Computed values

[r²SCAN+rVV10] C18H4I4N4S4 (space group P-1), at 6 GPa: direction-averaged hole mass mh (harmonic mean) = 1.011 m₀
[rev-vdW-DF2] Mo2VReTe8 (space group Imm2), +2% biaxial strain in the (010) plane (remark: doubtful: the gap is so narrow that the bands may be inverted): direction-averaged hole mass mh (harmonic mean) = 1.297 m₀
[SG4] MgSn3Zn2O6 (space group Cmm2): direction-averaged hole mass mh (harmonic mean) = 0.712 m₀
[r²SCAN] AgPbSeF (space group P4/nmm), under biaxial strain of -1% in the (001) plane: direction-averaged hole mass mh (harmonic mean) = 0.663 m₀, energy relative to the unstrained structure = 1.238 meV/atom, mean biaxial stress (tension positive) = -0.902 GPa
[TASK] Cu2ZnTiS4 (space group I-4): direction-averaged hole mass mh (harmonic mean) = 1.324 m₀
[r²SCAN] Ca4HgSe5 (space group R-3m): direction-averaged hole mass mh (harmonic mean) = 0.496 m₀
[r²SCAN+D3(BJ)] SnPt2S3Se3 (space group P3m1), -1.6% biaxial strain in the (0001) plane: direction-averaged hole mass mh (harmonic mean) = 0.881 m₀, energy relative to the unstrained structure = 6.527 meV/atom, mean biaxial stress (tension positive) = -3.101 GPa
[GGA-PBEsol] K2InBiI6 (space group R3): direction-averaged hole mass mh (harmonic mean) = 0.157 m₀, GH = 4.20 GPa, modulus of elasticity (Hill average) = 11.43 GPa, single-crystal elastic constant C11 = 19.94 GPa, single-crystal elastic constant C12 = 12.31 GPa
[r²SCAN] CsAg2AuS2 (space group C2/c): direction-averaged hole mass mh (harmonic mean) = 0.576 m₀
[rev-vdW-DF2] GeClBr (space group C2/m), at 2 GPa: direction-averaged hole mass mh (harmonic mean) = 1.023 m₀
[LDA] W3Se3S2Te (space group Cm), [100], [010] shear strain component = +6.75%: direction-averaged hole mass mh (harmonic mean) = 0.824 m₀, energy relative to the unstrained structure = 23.52 meV/atom, shear stress = 5.703 GPa
[mBEEF] KInC2O6 (space group R-3) (remark: doubtful): direction-averaged hole mass mh (harmonic mean) = 3.764 m₀